Simulation summary

amorphous InGaZnO4 (cooled at 270 K/ps), In atom (bonded to 5 O; 3.40 Å from the defect) at interstitial H (charge -1; as a hydroxyl; nearest metals Zn at 2.6 Å, In at 2.6 Å, In at 2.7 Å, Ga at 3.0 Å and In at 3.4 Å) by r²SCAN (remark: such values missed their lab check, which had only other elements; a learned potential made the glass; metals trap two of the electrons, and in HSE06 such forms are almost never as stable as charge +1) → quadrupole coupling C_Q of ¹¹⁵In -272 MHz, field-gradient asymmetry η 0.59
gas-phase reaction Hf(CH3O)3Cp + cyclo[CH2SiH2CH2SiH2] → Hf(CH2SiH2CH2SiH2(cyclo[CHCHCHCHCH]))(CH3O)3, second reactant: a molecular model of a carbosilane ring of two Si; surface modeled: a low-k organosilicate by PBE0-D3(BJ)//ωB97X-D3(BJ) (remark: not checked against measurements; another of the model's groups binds in the highest saddle, which may lie too low) → activation enthalpy at 298 K (from separated reactants, singlet path) 163.4 kJ/mol
a-Si3N4 surface bearing 4.3 NH2 groups and 4.3 NH groups per nm², reaction N-H* + MoO2Cl2 → N-MoO2Cl* + HCl at a full inhibitor layer of acetylacetone (enol) (bound by Hacac + NH2* → C5H7O2* + NH3; 3.4 per nm²), 1.16 nm² cell, gas at 10 Pa by transition-state theory on HSE06-D3(BJ)//r2SCAN+rVV10 (remark: not checked against measurements; from a constrained structure, not a true saddle; its edge-sharing tetrahedra may be unusually reactive; one patch of a glass that a learned potential made; the slab has a lower form; with estimated vibrations) → log10 of the rate constant of the reaction from the adsorbed state in s⁻¹ (400 °C) -16.1
dissociation of SbH2(SH)⁻ into SbH(SH)⁻ and H in the gas phase by ωB97M-V//ωB97X-D3(BJ) (remark: not checked against measurements) → dissociation energy at 0 K 1.62 eV
SiH2SiH2 adsorbed on the Si-terminated TaSi2(10-12) surface by rev-vdW-DF2 (remark: this method missed its lab check; an adsorbate has partly split) → formation energy (against SiH4(g) and H2(g)) -1.54 eV
the Σ3 (33-1)/(1 1 13)[1-10] asymmetric tilt grain boundary in diamond-cubic Si by HSE (remark: not checked against measurements) → grain boundary energy 0.872 J/m²
a single Cu adatom on Au(111) by transition-state theory on r2SCAN+rVV10 (remark: this method missed its lab check on barriers) → rate per path of hopping in the easiest direction (25 °C) 2.2e+10 s⁻¹, rate per path of hopping in the easiest direction (100 °C) 5.7e+10 s⁻¹
gaseous SiCl2(OSiMe3), name: dichloro(trimethylsiloxo)silicon by ωB97X-D3(BJ) → Si-Cl distance (center to ligand) 2.057 Å, Si-O distance (center to ligand) 1.605 Å, Cl-Si-Cl angle (at the central atom) 107 degrees, Cl-Si-O angle (at the central atom) 110 degrees
amorphous indium gallium zinc oxide with an atomic ratio of In:Ga:Zn = 2:1:1, In atom (bonded to 5 O; to 6 O without the defect; 2.20 Å from the defect) at an O vacancy (charge 0; the missing O was bonded to 2 In and 2 Zn; nearest metals Zn at 1.6 Å, In at 1.9 Å, In at 2.2 Å, Zn at 2.4 Å and In at 3.5 Å) by LAK on r2SCAN geometries (remark: such values missed their lab check, which had only other elements; a learned potential made the glass) → quadrupole coupling C_Q of ¹¹⁵In -123 MHz
gaseous MgCl(SMe), name: chloro(methanethiolato)magnesium by ωB97X-D3(BJ) → zero-point energy 1.103 eV, lowest harmonic wavenumber 61 cm-1, highest harmonic wavenumber 3164 cm-1
gas-phase reaction In(nBu)Cl2 → InCl2 + nBu by r2SCAN-D4//PBE0-D3(BJ) (remark: not checked against measurements) → bond dissociation enthalpy at 298 K 224.9 kJ/mol
Mo (space group #229), Cl_i defect, under 1 bar of Cl2, if no compound forms by r²SCAN (remark: not checked against measurements) → log10 of the solubility in Cl atoms per host atom (100 °C) -88.3, log10 of the solubility in Cl atoms per host atom (400 °C) -50.8, log10 of the solubility in Cl atoms per host atom (800 °C) -33.4
alpha-W, N_i defect, in the lowest form on its migration path by r²SCAN (remark: the same calculation in PBEsol missed its lab check) → lowest principal value of the elastic dipole (positive if it expands the crystal) 7.9 eV, middle principal value of the elastic dipole (positive if it expands the crystal) 7.9 eV, highest principal value of the elastic dipole (positive if it expands the crystal) 29.5 eV
amorphous ternary oxide containing indium and gallium in a mole ratio of 1 to 1, In atom (bonded to 5 O; to 6 O without the defect; 3.05 Å from the defect) at an O vacancy holding one H (charge -1; as H on metal; the missing O was bonded to 3 In and 1 Ga; nearest metals Ga at 1.7 Å, In at 1.8 Å, In at 2.5 Å, Ga at 3.6 Å and Ga at 3.7 Å) by r²SCAN (remark: not checked against measurements; a learned potential made the glass; metals trap two of the electrons, and in HSE06 such forms are almost never as stable as charge +1; without the cell's charged background, about 0.2 eV higher per unit of positive charge; with the core hole its sign may differ) → initial-state In 1s binding-energy shift (relative to its element's mean in the defect-free film) -0.11 eV, initial-state In 1s binding-energy shift (relative to the same atom without the defect) 0.18 eV
clean (0001) surface of cobalt, Cl atom (in Cl2MoO; bonded to Mo) of the adsorbed product of the step MoO2Cl2 → MoOCl2* + O*, coverage 1.19 per nm² by RPBE ΔSCF on r2SCAN+rVV10 geometries (remark: not checked against measurements; the product may have lower forms) → core-level Cl 2p3/2 binding-energy shift (relative to Cl bonded to Mo in gaseous MoO2Cl2, after adding the adsorbate-free surface's work function) -3.39 eV
Si0.5Ge0.5(100)-(2×1), with one F on each dimer atom, etch step F2(g) → F (on a further Ge) + F (on its neighbour Ge and a further Ge), with the surface's Ge-Ge parted (the first reaction of F2 near the Si-Ge back bond of (*Ge)(*Si)SiF2; once the site has reacted with 1 F2), at a site where one Si atom starts bonded to F at 1.59, F at 1.59, Si at 2.34, Ge at 2.38 Å, 1.22 nm² cell by HSE06-D3(BJ)//r2SCAN+rVV10 (remark: not checked against measurements; one random arrangement of the alloy) → adsorption energy before reaction (negative if bound) -0.03 eV, reaction energy (from the separated reactants to the product) -4.34 eV
aqueous Ge-H hydrolysis of the SiGe model cluster Ge(SiH3)(OH)2-H by H2O, 3 further explicit waters, in pure water, associative path by PBE0-D3(BJ)/SMD//B3LYP-D4 (remark: this method missed its lab check; the change with temperature is unreliable; ωB97M-V's barriers for Ge and SiGe are far above those from measured etch rates) → log10 of the Eyring rate per bond in s⁻¹ (80 °C, in pure water) -7.4, log10 of the Eyring rate per bond in s⁻¹ (160 °C, in pure water) -5.2
Br atom loss from gaseous InBr3 to form InBr2 by CCSD(T)//ωB97X-D3(BJ) (remark: not checked against measurements) → bond dissociation energy at 0 K 3.15 eV
one Mo atom on free-standing monolayer 1T-HfS2 with one S vacancy in the upper face, where it lands from below by r2SCAN+rVV10 → Bader charge of Mo 0.30 e, Hirshfeld moment of Mo 1.46 μB, net spin moment 2 μB, shortest Mo-S distance 2.33 Å, shortest Mo-Hf distance 2.85 Å
Cp-covered Al/Sc-terminated Al3Sc(111), 1.16 nm² cell by RPBE//rev-vdW-DF2 (remark: not checked against measurements; the surface itself rearranges) → mean formation energy per adsorbate (3.4 per nm², against CH4(g) and H2(g)) 6.24 eV
homonuclear pair of neutral argon atoms in isolation, lowest electronic state found, relative to the separate atoms by scalar-relativistic LDA (remark: the same calculation in r2SCAN missed its lab check on noble gases' repulsion below 80 eV) → interaction energy (1.6 Å apart) 14.21 eV, interaction energy (1.8 Å apart) 7.557 eV, interaction energy (2 Å apart) 3.822 eV, interaction energy (2.2 Å apart) 1.831 eV, interaction energy (2.4 Å apart) 0.820 eV, interaction energy (2.6 Å apart) 0.329 eV
amorphous HfO2 with 6.7 OH per nm², reaction [C6H6N]* + Hf(MeCp)2Me2 → Me* + [C6H6N]Hf(MeCp)2Me (Hf(MeCp)2Me2 = dimethylbis(methylcyclopentadienyl)hafnium) at a full inhibitor layer of aniline (bound by aniline + OH* → C6H6N* + H2O; 4.2 per nm²), 1.19 nm² cell by optB88-vdW//r2SCAN+rVV10 (remark: not checked against measurements; a higher saddle may lie on the way; from a constrained structure, not a true saddle; one patch of a glass that a learned potential made) → transition-state energy (relative to the separated reactants) 1.31 eV
aqueous cleavage of the Ge-Ge bond of Ge(GeH3)(OH)2-GeH3 (a cluster model of germanium) by HF with acetic acid, 3 further explicit waters, etchant at 1 mol/L, its parts already together, associative path by ωB97M-V/SMD//B3LYP-D4 (remark: this method missed its lab check) → Gibbs energy of the product complex relative to the separated reactants (25 °C) -12.9 kJ/mol
glassy Si4O5N2, one Ar atom, at one cell's lowest site, centred 3.21 Å from the nearest atom of the undisturbed glass, closest contact Ar to O 3.22 Å by PBE0-D3(BJ) on r2SCAN+rVV10 geometries (remark: not checked against measurements; a learned potential made the glass) → solution energy (from the free gas, negative if bound) -0.24 eV
fluorinated bixbyite In2O3(111), with 3.4 F per nm², reaction InBr* + F* + HBr(g) → InBr2* + HF(g) at a top In atom (originally bonded to 3 O and 3 F), 1.78 nm² cell by ωB97M-V//r2SCAN+rVV10 (remark: not checked against measurements; a state may be metastable) → reaction energy of the ligand's uptake -0.49 eV
Ni-Al compound NiAl (space group #221), crystal surface cut parallel to the (3 -1 1) plane, unreconstructed, vicinal to Al-ended (100), second lowest-energy edge termination in PBEsol at midway chemical potentials, whose least coordinated atom is Al with 6 neighbours, stoichiometric by r2SCAN+rVV10 on rescaled PBEsol geometries (remark: not checked against measurements) → work function 3.93 eV
(100) face of bare copper, ordered monolayer of the phosphonic acid C18H39O3P (R-PO(OH)2 → RPO3H* + ½ H2, R = octadecyl), 3.94 molecules per nm², 1 per cell by rev-vdW-DF2 (remark: this kind of calculation missed its lab check; such changes were mostly too negative) → change in work function on coating -1.45 eV
gaseous WClBr⁻, sextet, anion of: bromochlorotungsten by ωB97X-D3(BJ) (remark: a ground state's spin is unsure; the ion may have a lower form) → zero-point energy 0.037 eV
polar o-Hf0.5Zr0.5O2 with 6.25% of the cations replaced by Al and 1.56% of the O sites left vacant as compensation, clamped to the polar phase's (001) plane at +2% biaxial strain, in its own lowest orientation, one quasi-random Hf15Zr15Al2O63 cell by GGA-PBEsol (remark: not checked against measurements) → energy relative to the polar Pca21 film -12.0 meV per formula unit
substrate-free Hf0.5Zr0.5O2 film 3 cation layers thick, cut parallel to the (101) plane of the tetragonal P42/nmc crystal, indexed on a 3.6 × 3.6 × 5.2 Å cell, Hf and Zr in alternate planes, with 4 H2O taken up on each face per 45 Å² cell by r2SCAN on r2SCAN+rVV10 geometries (remark: not checked against measurements; it may have no barrier to the lower form; sensitive to the arrangement of H; only metastable) → magnitude of the difference between its faces' vacuum levels 0.03 eV
alpha-cristobalite SiO2 (101) surface, single silanol coverage 4.9 /nm², reaction O-H* + VOCl3 → O-VOCl2* + HCl (first ligand exchange), 1.63 nm² cell by r2SCAN+rVV10 → H-Cl distance at the transition state (a bond that the reaction forms) 1.80 Å, V-O distance at the transition state (a bond that the reaction forms) 1.92 Å, O-H distance at the transition state (a bond that the reaction breaks) 1.04 Å, V-Cl distance at the transition state (a bond that the reaction breaks) 2.85 Å, lower bound on the transition state's imaginary frequency 65 cm-1
bare MgO(100), surface Mg atom (bonded to 5 O, and to F of the adsorbate; level with the adsorbate-free surface's top heavy atom; one of 2 alike) beside intact adsorbed CF2, coverage 0.71 per nm² by HSE06 ΔSCF on r2SCAN+rVV10 geometries (remark: its lab check passed, but had no case like this; its calibration, in a metal, may not carry over; at best metastable, as a reacted form is lower) → core-level Mg 2p3/2 binding energy (from the vacuum level of the adsorbate-free surface, calibrated to one measured line) 54.26 eV